{"compound": "rhombohedral NaInSe₂", "space_group": "R3̄m, No. 166", "system": "temperature: 600, carriers: electrons, doping: 19", "method": "derived from strained cells' stresses (r2SCAN+rVV10)", "longitudinal elastic wave velocity vl [km s⁻¹]": 4.0}